Computed values

HSE06 on r2SCAN geometries run on amorphous InGaZnO₄ quenched at 3 K/ps, In atom (bonded to 6 O; 3.74 Å from the defect) at interstitial H (charge -1; as a hydroxyl; nearest metals Ga at 2.5 Å, Zn at 2.5 Å, In at 2.6 Å, In at 2.6 Å and Zn at 3.3 Å) (remark: such values missed their lab check, which had only other elements; a learned potential made the glass; it may ionize in a larger cell; metals trap two of the electrons, and in HSE06 such forms are almost never as stable as charge +1) finished: quadrupole coupling C_Q of ¹¹⁵In = 297 MHz